Simulation summary

Within r2SCAN+U, Cu₇ZnCr₈O₃₂ (P1̄) is found to have a shear modulus of 40 GPa and a Young's modulus of 104 GPa.